{"formula": "Pb4SnSe5", "sg": "I4/mmm", "case": "+0.8% uniaxial strain along [001]", "xc": "GFN1-xTB (tight binding)", "energy relative to the unstrained cell [meV/atom]": 1.413, "uniaxial stress, positive in tension [GPa]": 2.189}
{"formula": "ScIn4AlN6", "sg": "Cm, No. 8", "case": "under uniaxial strain of +2% in the [100] direction", "xc": "GGA-PBE", "energy relative to the unstrained cell [meV/atom]": 2.786, "uniaxial stress, positive in tension [GPa]": 3.107}
{"formula": "NaBiS2", "sg": "I41/amd", "case": "+2.4% uniaxial strain along [100]", "xc": "MACE-MPA-0 (machine-learned potential)", "energy relative to the unstrained cell [meV/atom]": 4.254, "uniaxial stress, positive in tension [GPa]": 2.275}
{"formula": "PdNi", "sg": "P-6m2, No. 187", "case": "(10-10) plane strained biaxially by +1.5%", "xc": "MEAM (force field)", "energy relative to the unstrained cell [meV/atom]": 5.098, "mean in-plane stress, positive in tension [GPa]": 4.020}
{"formula": "Sn2Pb3Si3", "sg": "Pm, No. 6", "case": "(001) plane strained biaxially by -2.4%", "xc": "GGA-PBE", "remark": "doubtful", "energy relative to the unstrained cell [meV/atom]": 5.712}
{"formula": "Ge2PBr", "case": "2D form, under an in-plane biaxial strain of +2%", "xc": "DFT-LDA", "energy relative to the unstrained cell [meV/atom]": 4.853, "mean in-plane stress, positive in tension [N/m]": 1.826}
{"formula": "aluminum orthoarsenate (AlAsO4)", "sg": "I-4, No. 82", "case": "+1.6% (001) biaxial strain, out-of-plane dimension fixed", "xc": "GGA-PBEsol", "energy relative to the unstrained cell [meV/atom]": 0.622, "mean in-plane stress, positive in tension [GPa]": 0.694}
{"formula": "GaInSb2", "sg": "P3m1, No. 156", "case": "(0001) plane strained biaxially by +2%", "xc": "DFT-LDA", "remark": "doubtful", "energy relative to the unstrained cell [meV/atom]": 7.737}